When Ca2FeScO6 (P21/c) is calculated with r2SCAN+U, the modulus of rigidity (G) is 92 GPa and the E-modulus is 232 GPa.